MnSn2 in I4/mcm, (110) surface, slab: large by RPBE => adsorption energy of SH calculated with the RPBE functional -0.73 eV, adsorption energy of NH₃ calculated with the RPBE functional -0.18 eV, E_ads(SH) − E_ads(NH₃) (RPBE) -0.55 eV